First-principles data

r2SCAN+D3(BJ) predicts that C4H16Cl4FeN2 in P21/c has a largest spin moment on one atom of 3.484 μB.

HSE06+D3(BJ) predicts that HfV3S5Te3 in P3m1 has a largest spin moment on one atom of 1.387 μB.

r2SCAN meta-GGA gives TiRhCoPb in R3m a largest spin moment on one atom of 1.642 μB.

PBE0 gives Na3CrBr6 in P-31c a largest spin moment on one atom of 3.061 μB.

HSE06 hybrid DFT predicts that NaAgRuCl6 in P312 (remark: doubtful: the run may have ended in a false, metastable or unconverged electronic or spin state) has a largest spin moment on one atom of 1.284 μB.

GGA-PBEsol predicts that Cr2AgSe4 in Fd-3m (spins up-up-down-down) has a largest spin moment on one atom of 2.684 μB, an energy relative to the parallel start of 112.6 meV per Cr atom and a density of states within about 0.4 eV of the Fermi level of 0.548 states/eV per atom.

HSE06 hybrid DFT predicts that FeBiO4 in I41/a has a largest spin moment on one atom of 4.061 μB.

HSE06 hybrid DFT predicts that Rb2LiNiF6 in Fm-3m (ferromagnetic (111) planes stacked antiferromagnetically) has a largest spin moment on one atom of 1.048 μB.